DFT results

a-Al$_3$O$_3$N, reaction Al-N + NH3 → Al-NH2 + H-N of one molecule with one Al-N bond, at one 1.91 Å bond picked as typical, with the attacked Al bonded to 1 O and 3 N, and the leaving N to 4 Al at angles of 87°, 113° and 114° to the bond, with the molecule beside it, before it reacts by r2SCAN+rVV10 (remark: a learned potential made the glass; other bonds change too) => net Bader charge of the aluminum atom under attack 2.43 e, net atomic charge of the leaving N from Bader analysis -2.38 e, Bader charge of the nitrogen from the molecule -1.54 e, net atomic charge of the transferred H from Bader analysis 0.44 e
amorphous LaAlO3, reaction Al-O + H2O → Al-OH + H-O of one molecule with one Al-O bond, at one 1.71 Å bond picked for a low transition state, with the attacked Al bonded to 4 O, and the leaving O to 1 Al and 2 La at angles of 128° and 130° to the bond, with the molecule beside it, before it reacts by r2SCAN+rVV10 (remark: a learned potential made the glass; other bonds change too) => net Bader charge of the aluminum atom under attack 2.46 e, net atomic charge of the leaving O from Bader analysis -1.59 e, Bader charge of the oxygen from the molecule -1.38 e, net atomic charge of the transferred H from Bader analysis 0.66 e